DFT results

Formula, Symmetry, Theory, Remark, Highest-frequency Γ mode without LO–TO splitting [cm^-1]
Cu2Ta, I4/mmm, BEEF-vdW, without LO-TO splitting, 212